Calculated properties

- Ru5CoNi in R3m, at the lattice parameters of Fe5CoNi: DFT (PBEsol) average nearest-neighbour interatomic distance 2.363 Å, average of the 12 shortest interatomic distances from the Ru site 2.454 Å
- H4MnSb3NS6 in R3, at the lattice parameters of H4MnAs3NS6: HSE06 hybrid DFT average nearest-neighbour interatomic distance 1.947 Å, average of the 3 shortest interatomic distances from the Sb site 2.446 Å
- Zr5In2Sn in I4/mmm, at the lattice parameters of Ti5In2Sn: r2SCAN meta-GGA average nearest-neighbour interatomic distance 2.944 Å, average of the 12 shortest interatomic distances from the Zr site 2.967 Å
- CoTi3Cu4 in P4mm, +3.6% shear deformation between [110] and [001]: r2SCAN meta-GGA average nearest-neighbour interatomic distance 2.542 Å, min. Ti–1NN distance 2.575 Å, longest Ti–X distance (X = first-shell neighbor) 2.914 Å
- Ca2AgBiS4 in P2/m, at the lattice parameters of Ca2AgBiSe4: r2SCAN meta-GGA average nearest-neighbour interatomic distance 2.923 Å, average of the 6 shortest interatomic distances from the S site 2.958 Å
- HfMo2Se2Te4 in P3m1, at the lattice parameters of TiMo2Se2Te4: r2SCAN+rVV10 average nearest-neighbour interatomic distance 2.693 Å, average of the 6 shortest interatomic distances from the Hf site 2.649 Å
- PbCdF4 in C2/m, on the lattice of PbCuF4: r2SCAN meta-GGA average nearest-neighbour interatomic distance 2.252 Å, average of the 4 shortest interatomic distances from the Cd site 2.209 Å
- CsHgNO3Cl2 in P63/mmc, +1% biaxial strain in the (10-10) plane, other dimensions held: r2SCAN meta-GGA average nearest-neighbour interatomic distance 1.935 Å, min. Cl–1NN distance 2.315 Å, longest Cl–X distance (X = first-shell neighbor) 2.315 Å
- Ti2CuAl in Pmmm, +3% biaxial (001) strain at constant perpendicular cell length: r2SCAN meta-GGA average nearest-neighbour interatomic distance 2.590 Å, min. Al–1NN distance 2.607 Å, longest Al–X distance (X = first-shell neighbor) 2.956 Å
- HfTaSi in P-62m, at the lattice parameters of HfMoSi: r2SCAN meta-GGA average nearest-neighbour interatomic distance 2.622 Å, average of the 4 shortest interatomic distances from the Ta site 2.575 Å
- Ba6NiAu in P-31c, +0.75% shear deformation between [1-100] and [0001]: r2SCAN meta-GGA average nearest-neighbour interatomic distance 3.138 Å, min. Ni–1NN distance 3.110 Å, longest Ni–X distance (X = first-shell neighbor) 3.126 Å
- Ag2HgSiS3Te in Cm, +2% biaxial (010) strain at constant perpendicular cell length: HSE06 hybrid DFT average nearest-neighbour interatomic distance 2.366 Å, min. Si–1NN distance 2.139 Å, longest Si–X distance (X = first-shell neighbor) 2.145 Å